Computed values

- Pb4SSeTe2 (P2/m, no. 10), Se_S^×, 32-atom supercell: HSE06 calculated widest gap near the Fermi level 0.995 eV, calculated gap between filled and empty levels 0.995 eV
- Ti3Mo3Ge2Si (P31m), neutral Ti-on-Ge antisite, 27-atom cell, from the pure elements: HSE06 (remark: doubtful: it includes the strain energy of another functional's geometry) formation energy 2.10 eV
- Al7P4As3 (Cm), neutral Al vacancy (site 1 of 7), 42-atom cell: PBEsol (remark: doubtful) net spin moment of the cell 0.399 μB, largest spin moment on one atom 0.102 μB
- Hf2Rh2Au (P4/mbm), (101) surface, 10.3 Å film: r2SCAN+SOC (remark: doubtful) density of states within about 0.2 eV of the Fermi level 0.588 states/eV per atom
- Ni3PtCo4(11-20) (R3m, no. 160), film thickness 3.8 Å: EAM (force field) surface energy 2.33 J/m2
- ordered InP0.125As0.875 (Amm2, no. 38), Hg_In (site 3 of 5), on 1 of 16 sublattice sites: PBEsol calculated gap between filled and empty levels 0.000 eV
- SnGaTi4 (P-6m2, no. 187), Ge_Ga, on 1 of 6 sublattice sites: MACE-MPA-0 (machine-learned potential) substitution energy -0.38 eV
- IrY2Ge(010) (P2_1/m, no. 11), film thickness 8.2 Å: optPBE-vdW density of states within about 0.2 eV of the Fermi level 0.821 states/eV per atom
- RbMgSbBr6 (P312), Te substituting for Br, 16.7% Te: r²SCAN (remark: doubtful: the k-mesh, or the interpolation on it, may be too coarse) net spin moment of the cell 0.500 μB, largest spin moment on one atom 0.244 μB
- Sr4In8O15N (Pm): vdW-DF-C09 largest spin moment on one atom 0.658 μB
- Mg2Sc2Ag3Zn (P-4m2), neutral Ag-on-Sc antisite, 32-atom cell: PBEsol density of states within about 0.4 eV of the Fermi level 0.542 states/eV per atom
- Ga2Al4N3P3 (Cm), neutral Ga vacancy (3-fold site), 24-atom cell: r²SCAN (remark: doubtful: the moment doesn't fit the electron count, so bands are partly filled on this k-mesh) net spin moment of the cell 1.653 μB, largest spin moment on one atom 0.341 μB
- Mo5Nb(010) (C2/m, no. 12), film thickness 6.7 Å: HSE06 work function 4.72 eV
- Bi3Ga3Zr10 (P-62m, no. 189), V_Bi^×, 32-atom supercell: GAM density of states within about 0.4 eV of the Fermi level 0.800 states/eV per atom
- Pd6ZrSi4 (P-6m2, no. 187): r2SCAN+SOC density of states within about 0.4 eV of the Fermi level 0.377 states/eV per atom
- FrTe (Pbam, no. 55), Sb_Te, on 1 of 16 sublattice sites: mTASK net spin moment of the cell 1.003 μB, largest spin moment on one atom 0.320 μB